Simulation summary

dried a-SiO2 slab with a free OH coverage of 1.4 nm⁻² and strained Si exposed at the surface, N atom (in C3H8N; bonded to 2 C, and to Si of the surface; accepting an H bond from O) of reacted Hf(NEtMe)4 (split into C6H16HfN2 (on O and Si) and 2 × C3H8N (on Si)), coverage 0.69 per nm² | HSE06 ΔSCF on r2SCAN+rVV10 geometries (remark: not checked against measurements; one small patch, and a learned potential made the glass; the surface is metastable, as it has a lower form; other products may be lower) | core-level N 1s binding-energy shift (relative to N bonded to 2 C and Hf in gaseous Hf(NEtMe)4) 1.34 eV
hydroxyl-covered monoclinic HfO2(-111) with OH densities of 2.3 nm⁻² (terminal) and 2.3 nm⁻² (bridging), N atom (in C9H24HfN3; bonded to 2 C and Hf) of the adsorbed product of the step O-H* + Hf(NEtMe)4 → O-Hf(NEtMe)3* + HNEtMe, coverage 0.76 per nm² | r2SCAN ΔSCF on r2SCAN+rVV10 geometries (remark: not checked against measurements; the product may have lower forms) | core-level N 1s binding-energy shift (relative to N bonded to 2 C and Hf in gaseous Hf(NEtMe)4) -0.22 eV | initial-state part of the N 1s shift (relative to N bonded to 2 C and Hf in gaseous Hf(NEtMe)4) 0.58 eV | final-state (screening) part of the N 1s shift (relative to N bonded to 2 C and Hf in gaseous Hf(NEtMe)4) -0.80 eV
TiN(111), with a full layer of O in the places of the next N, and H on one O in three, N atom (in H5N2, which has no bond to the surface; bonded to 3 H and N; donating 2 H bonds to O) of reacted N2H4 (turned into H5N2 (with H from the slab, with no bond to the surface)), coverage 1.08 per nm² | PBEsol ΔSCF on r2SCAN+rVV10 geometries (remark: not checked against measurements; an idealized termination; other products may be lower; a charge-transfer final state, so the main line may lie higher) | core-level N 1s binding-energy shift (relative to N bonded to 2 H and N in gaseous N2H4, after adding the adsorbate-free surface's work function) 0.39 eV
Ir(111) surface with a 1/4 ML (2×2) oxygen overlayer in fcc hollow sites, N atom (bonded to H and 2 C, and to Ir of the surface) of intact adsorbed HNMe2, coverage 0.98 per nm² | PBEsol ΔSCF on r2SCAN+rVV10 geometries (remark: not checked against measurements) | core-level N 1s binding-energy shift (relative to N bonded to H and 2 C in gaseous HNMe2, after adding the adsorbate-free surface's work function) 0.70 eV
monoclinic Ga2O3, Si_Ga–N_O complex, charge 0, on the O site with 4 Ga at 1.87 to 2.07 Å and the Ga site with 4 O at 1.84 to 1.87 Å, atom: N with 1 Si at 1.70 Å and 3 Ga at 1.98 to 2.05 Å, part of the defect | PBEsol ΔSCF on r2SCAN geometries (remark: such values missed their lab check) | core-level N 1s binding-energy shift (relative to N on O's site at charge -1) 0.59 eV
β-Si3N4, Pb_Si defect, charge 0, atom: N with 2 Si at 1.69 Å and 1 Pb at 2.06 Å, 2.1 Å from the defect | PBEsol ΔSCF on r2SCAN geometries (remark: such values missed their lab check) | core-level N 1s binding-energy shift (relative to the same site in the perfect crystal) -0.57 eV | core-level N 1s binding-energy shift (relative to the mean over N's sites in the perfect crystal) -0.47 eV
wurtzite GaN (space group P63mc), F on N's site next to interstitial H, charge +1, atom: N with 4 Ga at 1.91 to 1.97 Å, 3.3 Å from the defect | PBEsol ΔSCF on r2SCAN geometries (remark: such values missed their lab check) | core-level N 1s binding-energy shift (relative to the perfect crystal) 0.62 eV
clean Rh(111) surface, N atom (bonded to H and 2 C, and to Rh of the surface) of intact adsorbed HNMe2, coverage 1.01 per nm² | PBEsol ΔSCF on r2SCAN+rVV10 geometries (remark: not checked against measurements) | core-level N 1s binding-energy shift (relative to N bonded to H and 2 C in gaseous HNMe2, after adding the adsorbate-free surface's work function) 0.24 eV
SiO2/Si3N4, N atom (bonded to 3 Si at 1.70 to 1.79 Å; 3.4 Å from the defect's centre; 3.7 Å into the amorphous Si3N4 from the interface) at a Si dangling bond (backed by two N and one O) (charge 0; spin moment 1 μB; 0.7 Å into the amorphous Si3N4 from the interface) in a stack | PBEsol ΔSCF on HSE06 geometries (remark: atoms' shifts narrowly missed their lab check; one small model of the interface; the mean of any spin-split line) | core-level N 1s binding-energy shift (relative to the same atom without the defect) 0.00 eV
bare AlN(10-10), N atom (bonded to 2 C and Si) of intact adsorbed SiH(NMe2)3, coverage 1.08 per nm² | PBEsol ΔSCF on r2SCAN+rVV10 geometries (remark: not checked against measurements; at best metastable, as a reacted form is lower) | core-level N 1s binding-energy shift (relative to N bonded to 2 C and Si in gaseous SiH(NMe2)3) 1.30 eV
InGaZnO4 (space group P2/m), Al on Zn's site next to N on O's site, Ga and Zn ordered in rows, charge 0, on the O site with 2 Ga at 1.89 to 1.90 Å and 2 Zn at 1.99 to 2.34 Å, atom: N with 2 Ga at 1.89 Å, 1 Zn at 1.95 Å and 1 Al at 1.99 Å, part of the defect | HSE06 ΔSCF on r2SCAN geometries (remark: such values missed their lab check) | core-level N 1s binding-energy shift (relative to N on O's site at charge -1) 0.80 eV
OH/H-terminated Si(100)-(2×1) (one of each per dimer, all OH on the same side of the dimer row), N atom (in N2, which has no bond to the surface; bonded to N; one of 2 alike) of reacted N2O (split into N2 (with no bond to the surface) and O (on Si)), coverage 0.85 per nm² | HSE06 ΔSCF on r2SCAN+rVV10 geometries (remark: not checked against measurements; other products may be lower; less sure, as electrons probably drifted into a level that the hole pulls down; a charge-transfer final state, so the main line may lie higher) | core-level N 1s binding-energy shift (relative to N bonded to N in gaseous N2O) -2.39 eV
GaAs, N_i defect, charge +1, atom: N with 1 Ga at 1.87 Å and 2 As at 1.90 Å, part of the defect | PBEsol ΔSCF on r2SCAN geometries (remark: such values missed their lab check; one k-point can split like atoms by about 0.3 eV) | core-level N 1s binding-energy shift (relative to N on As's site at charge 0) -0.17 eV
clean Ru(0001) surface, N atom (in C8H20N2Si; bonded to 2 C and Si, and to Ru of the surface) of reacted SiH2(NEt2)2 (split into C8H20N2Si (on Ru) and 2 × H (on Ru)), coverage 0.63 per nm² | RPBE ΔSCF on r2SCAN+rVV10 geometries (remark: not checked against measurements; other products may be lower) | core-level N 1s binding-energy shift (relative to N bonded to 2 C and Si in gaseous SiH2(NEt2)2, after adding the adsorbate-free surface's work function) 0.20 eV
bare CoSi2(111), ending in a Si-Co-Si trilayer, N atom (bonded to 2 C and Hf, and to Si of the surface; one of 3 alike) of intact adsorbed Hf(NMe2)4, coverage 0.91 per nm² | PBEsol ΔSCF on r2SCAN+rVV10 geometries (remark: not checked against measurements) | core-level N 1s binding-energy shift (relative to N bonded to 2 C and Hf in gaseous Hf(NMe2)4, after adding the adsorbate-free surface's work function) 1.21 eV